Simulation summary

Formula	Symmetry	Method	Result
orthorhombic CuC2N3	Cmcm	r2SCAN+rVV10	occupation n_3d per Cu atom 9.6; normalized first moment of the occupied Cu 3d projected density of states about the VBM -1.12 eV; occupation n_2p per C atom 1.9; normalized first moment of the occupied C 2p projected density of states about the VBM -5.29 eV; occupation n_2p per N atom 3.5; normalized first moment of the occupied N 2p projected density of states about the VBM -4.67 eV
trigonal GaMgIO6	P-31c	DFT (r2SCAN)	occupation n_2p per O atom 5.0; normalized first moment of the occupied O 2p projected density of states about the VBM -2.38 eV
rhombohedral CrHgBr3	R-3	r2SCAN+U+rVV10	occupation n_5d per Hg atom 10; normalized first moment of the occupied Hg 5d projected density of states about the VBM -5.08 eV; occupation n_3d per Cr atom 4.6; normalized first moment of the occupied Cr 3d projected density of states about the VBM -3.84 eV; occupation n_4p per Br atom 5.3; normalized first moment of the occupied Br 4p projected density of states about the VBM -3.75 eV
RhPt9Ga2	P4/mmm	DFT (r2SCAN)	occupation n_4p per Ga atom 2.1; E_F-referenced center of mass of the occupied Ga 4p partial DOS -5.11 eV
rhombohedral Cr3V3Si2	R32	DFT (r2SCAN)	occupation n_3d per V atom 4.0; E_F-referenced center of mass of the occupied V 3d partial DOS -1.98 eV; occupation n_3d per Cr atom 5.3; E_F-referenced center of mass of the occupied Cr 3d partial DOS -1.97 eV; occupation n_3p per Si atom 3.1; E_F-referenced center of mass of the occupied Si 3p partial DOS -3.98 eV
tetragonal GaRh4MgSc2	P4/mmm	DFT (r2SCAN)	occupation n_3d per Sc atom 1.8; E_F-referenced center of mass of the occupied Sc 3d partial DOS -2.53 eV; occupation n_4d per Rh atom 8.5; E_F-referenced center of mass of the occupied Rh 4d partial DOS -2.39 eV; occupation n_4s per Ga atom 1.2; E_F-referenced center of mass of the occupied Ga 4s partial DOS -6.93 eV
monoclinic MnNb2Ti3	P2_1/m	DFT (r2SCAN)	occupation n_3d per Ti atom 2.9; E_F-referenced center of mass of the occupied Ti 3d partial DOS -1.38 eV; occupation n_4d per Nb atom 4.5; E_F-referenced center of mass of the occupied Nb 4d partial DOS -1.66 eV; occupation n_3d per Mn atom 5.7; E_F-referenced center of mass of the occupied Mn 3d partial DOS -2.58 eV
monoclinic FeSr3Sb2O9	C2/m	r2SCAN+U	occupation n_2p per O atom 5.2; E_F-referenced center of mass of the occupied O 2p partial DOS -4.31 eV
orthorhombic C12H10Br2CdN4S4	P2_12_12	r2SCAN+rVV10	occupation n_4d per Cd atom 10; normalized first moment of the occupied Cd 4d projected density of states about the VBM -7.24 eV; occupation n_2p per C atom 2.6; normalized first moment of the occupied C 2p projected density of states about the VBM -5.24 eV; occupation n_2p per N atom 3.5; normalized first moment of the occupied N 2p projected density of states about the VBM -4.61 eV
triclinic C10H6F2N4	P-1	r2SCAN+rVV10	occupation n_2p per F atom 5.2; normalized first moment of the occupied F 2p projected density of states about the VBM -7.24 eV
orthorhombic YCo2CmO6	Pmc2_1	r2SCAN+U	occupation n_4d per Y atom 1.1; normalized first moment of the occupied Y 4d projected density of states about the VBM -3.58 eV; occupation n_3d per Co atom 7.1; normalized first moment of the occupied Co 3d projected density of states about the VBM -3.10 eV; Cm 6d orbital occupancy per atom 1.2; centre of the filled Cm 6d band with respect to the valence band maximum -3.63 eV
tetragonal TaPdF6	I4/mmm	DFT (r2SCAN)	occupation n_4d per Pd atom 9.0; normalized first moment of the occupied Pd 4d projected density of states about the VBM -1.14 eV; occupation n_5d per Ta atom 2.0; normalized first moment of the occupied Ta 5d projected density of states about the VBM -7.67 eV; occupation n_2p per F atom 5.5; normalized first moment of the occupied F 2p projected density of states about the VBM -6.34 eV